Computed values

At the HSE06 level, Cl substituting for S (site 5 of 6) in Zn4S3Te (Cm) (1 in 12) shows a substitution energy of 1.8 eV.
According to PBEsol, iron incorporated on the cadmium sublattice in zinc blende CdS (1 in 16) has a computed maximum bandgap in the neighbourhood of the Fermi energy of 0.812 eV and a computed energy separation between the highest filled and lowest empty states of 0.000 eV. Measurements on undoped CdS (sphalerite, F-43m) find a band gap of 2.42 eV (298 K).
At the MGGAC level, P substituting for S (8-fold site) in CeS2 (P4/nmm) (1 in 16) shows a mean density of states in a window of roughly ±0.4 eV centred on E_F of 0.460 states/eV per atom, a spin polarisation in the vicinity of the Fermi level of 69.01 % and a highest spin magnetic moment among all atomic sites of 0.824 μ_B.
According to PET-OMat-S (machine-learned potential), Te substituting for Se in Th2N2Se (P-3m1) (1 in 6) has a substitution energy of 1.1 eV.
According to HSE06, RbGeFBr₂ (P2₁/m, No. 11) has a computed maximum bandgap in the neighbourhood of the Fermi energy of 4.441 eV and a computed energy separation between the highest filled and lowest empty states of 4.441 eV.
According to MACE-MPA-0 (machine-learned potential), CsRhSe₂ (R3m, No. 160) has a K_0 of 52 GPa.
According to PBEsol, MnIrCoSi (Imm2, No. 44) has a net spin moment of 1.2 μ_B/atom.
According to r2SCAN, phosphorus incorporated on the carbon sublattice (site 3 of 8) in Ti₃Si₅C₈ (Pm, No. 6) (1 in 16) has a cell spin magnetic moment of 1 μ_B and a highest spin magnetic moment among all atomic sites of 0.232 μ_B.
At the PBEsol level, VCrPt₂ (P4/mmm, No. 123) (remark: doubtful) shows an average volume per atom of 14 Å³ per atom.
According to PBEsol+D3(BJ), the BiO₂(001) surface (C2/c, No. 15) (11.9 Å film) has a WF of 6.3 eV.
According to MS1, CdHg4S4Te (I-4m2) has a computed bandgap of 0.0 eV.
According to BEEF-vdW, a neutral K-on-Ba antisite in KBa2O6I (R-3) (30-atom cell) has a cell spin magnetic moment of 1 μ_B and a highest spin magnetic moment among all atomic sites of 0.118 μ_B.